First-principles data

crystal & space group & system & functional & remark & result \\
\hline
hydroxylated ($\bar{1}$11) surface of monoclinic HfO$_2$ with 2.3 terminal OH/nm² and 2.3 bridging OH/nm² & - & band of the symmetric Hf-O stretch of OH bonded to two Hf (one mode per cell) at the reacting site after the step O-H* + MoOCl4 → O-MoOCl3* + HCl, A$_{cell}$ = 1.3 nm² & DFT-PBEsol & such values missed their lab check in r2SCAN+rVV10; other bonds also changed, which the equation doesn't show; the product may have lower forms; less sure, as it couples to atoms that were held & harmonic vibrational wavenumber ν̃ 503 1/cm \\
hexagonal La$_2$O$_3$ & P$\bar{3}$m1 & pair made of Y at the La position and interstitial H (Y$_\text{La}$–H$_\text{i}$), q = +1 & DFT-r2SCAN & - & mean QTAIM charge q(La) of 2 atoms 3.3 Å from the centre of the defect 2.08 e; Q_O (Bader, single atom at r = 3.4 Å from the defect centre) -1.37 e; Q_La (Bader, single atom at r = 3.4 Å from the defect centre) 2.10 e; Q_La (Bader, single atom at r = 3.5 Å from the defect centre) 2.10 e; Q_O (Bader, single atom at r = 3.5 Å from the defect centre) -1.36 e; Q_La (Bader, single atom at r = 3.7 Å from the defect centre) 2.09 e \\
nitrogen vacancy near the a-Al$_2$O$_3$/a-Si$_3$N$_4$ interface & - & layer: amorphous Si$_3$N$_4$, distance from interface 2: 3.1 Å, bonded atoms: 3 Si & TASK & one site in one model; shallow levels aren't counted & equilibrium charge state for E$_F$ = E$_{VBM}$ of a-Si$_3$N$_4$ 1 e; q(E$_F$ = E$_{CBM}$), a-Si$_3$N$_4$ -1 e \\
a-In-Zn-O (cation ratio In:Zn = 5:1) & - & O atom (bonded to 4 In; 2.91 Å from the defect) at an O vacancy (charge 0; the missing O was bonded to 3 In; nearest metals In at 2.3 Å, In at 2.3 Å, In at 2.4 Å, In at 2.8 Å and In at 3.2 Å) & DFT-r2SCAN & such values missed their lab check; a learned potential made the glass & electric quadrupole coupling constant C_Q of the O-17 nucleus 2.49 MHz; EFG tensor asymmetry 0.37 \\
H/Si(100)-(2×1) with H-Si-Si-H dimers & - & etch step Br2(g) → Br (held as an anion, near the surface but with no covalent bond to it) + Br (on a further Si and a further Si), with the surface's Si-Si parted (the first reaction of Br2 near the Si-Si back bond of (*Si)2(*SiH)SiBr), 1.18 nm² slab model & HSE06-D3(BJ)//r2SCAN+rVV10 & not checked against measurements & adsorption energy E$_{ads}$ before reaction (negative = exothermic) -0.44 eV; energy of reaction (infinitely separated reactants to product) -0.05 eV \\
Au on Si's site with added H near the interface of HfO2/SiO2 on Si0.75Ge0.25(001) strained to Si & - & 3.0 Å into the Si0.75Ge0.25 from interface 1, the upper (001) face of Si0.75Ge0.25 against SiO2 & HISS & one site in one model; shallow levels aren't counted & energetically favoured charge state with E$_F$ at the top of the Si$_{0.75}$Ge$_{0.25}$ valence band 0.00 e; q (E$_F$ at Si$_{0.75}$Ge$_{0.25}$ CBM) -1 e \\
Ga-La co-doped h-BN-like AlN (16.7% Ga, 16.7% La of cation sites), constrained to be planar & - & fully relaxed, single Al$_{32}$Ga$_8$La$_8$N$_{48}$ SQS & DFT-r2SCAN & not checked against measurements & a-axis lattice constant 3.452 Å; c-axis lattice parameter 4.581 Å \\
aluminum-doped tetragonal HfO$_2$ (space group P42/nmc) with Al on 12.5% of its cation sites and compensating vacancies on 3.12% of its O sites & - & epitaxially strained to the (111) plane of the polar phase at +2% biaxial strain, in its own lowest-energy orientation, single Hf$_{28}$Al$_4$O$_{62}$ SQS & DFT-r2SCAN & the same calculation in r2SCAN+rVV10 missed its lab check; the monoclinic phase is strongly distorted; the tetragonal cell is distorted, and is tetragonal only on average & relative phase energy with the monoclinic film taken as zero -40.8 meV per formula unit \\
α-Ga2O3 (R-3c) with Cl on 2.08% of the O sites (1.3×10²¹ cm⁻³) & - & periodic array of neutral dopants, at the undoped r2SCAN lattice, no spin-orbit coupling & HSE06 on r2SCAN geometries & not checked against measurements & cell volume times rms matrix element of the dopant potential between conduction states separated by 0.70 Å⁻¹ and lying 1.31 eV from the band edge 2 eV Å³ \\
bare GaN(10-10) & - & Ru atom (in O4Ru; bonded to 4 O, and to N of the surface) of reacted RuO4 (split into O3Ru (on Ga and N) and O (on Ga)), coverage 1.01 per nm² & PBEsol ΔSCF on r2SCAN+rVV10 geometries & not checked against measurements; other products may be lower; less sure, as electrons probably drifted into a level that the hole pulls down; less sure for a transition metal in a compound & Ru 3d5/2 chemical shift referenced to the ruthenium atom bonded to 4 O in the free RuO$_4$ molecule -6.34 eV \\
β-Si$_3$N$_4$(0001) surface with 6.0 NH$_2$/nm² and 6.0 NH/nm² & - & reaction N-H* + Zr(OMe)4 → N-Zr(OMe)3* + MeOH (first ligand exchange), lateral cell size 1.50 nm² & HSE06-D3(BJ)//r2SCAN+rVV10 & r2SCAN+rVV10 missed its lab check on barriers & activation energy from the adsorbed state 0.77 eV; energy of the transition state with respect to the infinitely separated reactants -0.44 eV; reverse activation barrier E$_a$,r with respect to the adsorbed products 0.33 eV \\
an extra S atom in amorphous TiN & - & in one cell, at the highest saddle of the easiest endless path, with nearby atoms Ti 2.22, Ti 2.25, Ti 2.32, Ti 2.39, Ti 2.47 Å away, without zero-point energy & DFT-r2SCAN & not checked against measurements; an unconverged hop may be higher; for H in metallic glasses such barriers are mostly above the measured ones; a learned potential made the glass & overall activation barrier per atom for permeation from triplet S$_2$ in the gas phase 1.55 eV \\
wurtzite AlN & P63mc & Ca on Al's site, charge 0, spin 1/2, about Cs symmetry, nucleus: Al with 4 N at 1.86 to 1.90 Å, 1.9 Å from the atom with the most spin, mean of 2 alike & PBEsol on HSE06 geometries & the isotropic part lacks core polarization & isotropic hyperfine parameter a for ²⁷Al -18.9 MHz; ²⁷Al anisotropic hyperfine constant b (A∥ = a + 2b) 0.44 MHz \\
the gas-phase insertion CuI + SiF2 → Cu(SiF2I) & - & - & ωB97X-D3(BJ) & - & ΔS‡ at 298 K and 1 bar, singlet, vs. separated reactants -158.3 J/(mol K); ΔZPE‡ (singlet path, relative to separated reactants) 5.2 kJ mol⁻¹ \\
CO adsorbed on hydroxylated α-Al2O3(1-102), with 4.1 terminal OH and 4.1 bridging OH per nm² & - & coverage 0.82 per nm², intact & r2SCAN+rVV10 & not checked against measurements & E$_{slab}$+ads − E$_{slab}$ − E$_{ads}$,free -0.83 eV \\
film of HfO$_2$ on SiO$_2$-covered Si(110) & - & Hf atom (bonded to 6 O at 1.96 to 2.15 Å; 5.2 Å from the defect's centre; 1.3 Å into the amorphous HfO2 from the SiO2/HfO2 interface nearest the channel's lower face) at interstitial H (charge +1; 0.2 Å into the amorphous SiO2 from the SiO2/HfO2 interface nearest the channel's lower face) in a stack & r2SCAN ΔSCF on HSE06 geometries & atoms' shifts narrowly missed their lab check; one small model of the interface; a final state kept from drawing electrons into an empty level; the frozen core made Hf's shifts 21% too large in test molecules & Hf 4f chemical shift from the average binding energy in the bulk-like region of the amorphous HfO$_2$ in the absence of the defect 0.07 eV \\
a single Ru adatom on one layer of pseudomorphic Cu on Co(0001) & - & - & transition-state theory on r2SCAN+rVV10 with RPBE's prefactor & not checked against measurements; the added element's arrangement is assumed; only a scale, as the barrier is under 3 kT & rate constant k$_{hop}$(25 °C) per path, easiest direction 5.1e+11 s⁻¹; rate constant k$_{hop}$(100 °C) per path, easiest direction 6.3e+11 s⁻¹; rate constant k$_{hop}$(250 °C) per path, easiest direction 8e+11 s⁻¹ \\
gaseous MoCp(NH2)2 & - & name: diamido(cyclopentadienyl)molybdenum & CCSD(T)//ωB97X-D3(BJ) & not checked against measurements; a ground state's spin is unsure & adiabatic ionisation energy 5.89 eV; EA_vert 0.35 eV; adiabatic electron affinity 0.55 eV; vertical detachment energy (VDE) of the anion 0.55 eV \\
porous organosilicate glass (SiCOH) with a CH3:Si ratio of 2:3 (Si$_{27}$C$_{18}$O$_{45}$H$_{54}$ model) & - & reaction Si-O + CH3OH → Si-OCH3 + H-O of one molecule with one Si-O bond, product structure for one 1.62 Å bond taken as typical, between an attacked Si with 3 O and 1 C nearest neighbours and a leaving O with 2 Si at 150° to the bond & r2SCAN+rVV10 & the glass is a bond-switching model & Bader atomic charge Q of the attacked silicon centre 3.14 e; QTAIM charge of the leaving O atom -1.50 e; Bader charge of the oxygen from the molecule -1.38 e; Bader charge of the transferred hydrogen 0.68 e \\
wurtzite AlN containing 25 at.% iron relative to total cations & - & 0 GPa, Al$_{36}$Fe$_{12}$N$_{48}$ quasirandom supercell, single configuration, one polar domain & r2SCAN+rVV10 & not checked against measurements; the gap is narrow, which makes responses unsure; an electronic state is unsure & elastic stiffness constant C$_{11}$ 361 GPa; elastic stiffness constant C$_{12}$ 145 GPa; elastic stiffness constant C$_{13}$ 123 GPa; elastic stiffness constant C$_{33}$ 340 GPa; elastic stiffness constant C$_{44}$ 102 GPa \\
reaction between H$_3$PO$_4$ and Ge(OH)$_2$(OGeH$_3$)$_2$ in aqueous solution giving P(O)(OH)$_2$(OGe(OH)$_2$(OGeH$_3$)) and GeH$_3$(OH) & - & pure water as a continuum only, non-dissociated solutes at 1 mol/L & LC-ωPBE-D3(BJ)/SMD//B3LYP-D4 & checked against only a few measurements & ΔG$_{rxn}$ at 25 °C -1.0 kJ mol⁻¹ \\
reaction WH2Cp2* + O* → WH2(Cp)* + cyclo[CH(O)CHCHCHCH]* on W(110) & - & - & r2SCAN+rVV10//rev-vdW-DF2 & the same calculation in rev-vdW-DF2 missed its lab check; an adsorbate's ring lies on the surface, and has nearly left its metal; the saddle is only one stage's, and another may be higher; a lower path, on which other bonds change too, may exist; DFT didn't follow the whole path & energy barrier measured from the isolated adsorbed reactants 2.42 eV \\
a-Ga-Zn-O (cation ratio Ga:Zn = 5:1) & - & mean spectrum of 64 random O atoms, defect-free model, absolute energies fixed by the experimental peak of ZnO, 1 eV broadening applied & r2SCAN with half a core hole & not checked against measurements; a learned potential made the glass & σ$_{abs}$ at the only O K-edge peak 1.03 Mb \\
Al$_3$O$_3$N with an amorphous structure & - & reaction Al-O + H2 → Al-H + H-O of one molecule with one Al-O bond, at one 1.78 Å bond picked for a low product, with the attacked Al bonded to 4 O and 1 N, and the leaving O to 3 Al at angles of 131° and 134° to the bond, in the product & r2SCAN+rVV10 & a learned potential made the glass; other bonds change too; the attacked bond doesn't fully break & distance between the attacked Al and the leaving O 1.96 Å; distance between the attacked Al and the attacking H of the molecule 1.79 Å; distance of the transferred hydrogen from the incoming molecule's attacking hydrogen 3.37 Å; d(O_leaving–H_transferred) 0.99 Å \\